second transition state in the aqueous oxidation of the Si-Si bond of SiH2(SiH3)-SiH3 (a cluster model of silicon) by HO2⁻, 3 further explicit waters, etchant at 1 mol/L, multistep oxidation; at this point: Si-O forms, Si-Si breaks and O-O breaks by ωB97M-V/SMD//B3LYP-D4 -> Si-Si Wiberg bond order (bond to the leaving group) 0.64, intrinsic atomic orbital charge on the central Si 0.08 e, intrinsic atomic orbital charge on the leaving Si 0.72 e, Si-O Wiberg bond order (forming bond) 0.14
the first transition state in the aqueous cleavage of the Si-Si bond of Si(OH)3-SiH2OH (a cluster model of silicon) by HF, 3 further explicit waters, etchant at 1 mol/L, associative path; at this point: Si-F forms and H transfer by ωB97M-V/SMD//B3LYP-D4 -> Si-Si Wiberg bond order (bond to the leaving group) 0.87, intrinsic atomic orbital charge on the central Si 1.50 e, intrinsic atomic orbital charge on the leaving Si 0.78 e, Si-F Wiberg bond order (forming bond) 0.20
intermediate in the aqueous oxidation of the Si-Si bond of Si(SiH3)2(OH)-SiH3 (a cluster model of silicon) by HO2⁻, 2 further explicit waters, etchant at 1 mol/L, multistep oxidation; at this point: adduct by ωB97M-V/SMD//B3LYP-D4 -> Si-Si Wiberg bond order (bond to the leaving group) 0.72, intrinsic atomic orbital charge on the central Si 0.77 e, intrinsic atomic orbital charge on the leaving Si 0.21 e
the second transition state in the aqueous cleavage of the Si-Si bond of Si(SiH3)2(OH)-SiH3 (a cluster model of silicon) by water (helped by ethylenediamine), 3 further explicit waters, etchant at 1 mol/L, associative path; at this point: Si-Si breaks and H transfer by ωB97M-V/SMD//B3LYP-D4 -> Si-Si Wiberg bond order (bond to the leaving group) 0.63, intrinsic atomic orbital charge on the central Si 0.81 e, intrinsic atomic orbital charge on the leaving Si 0.06 e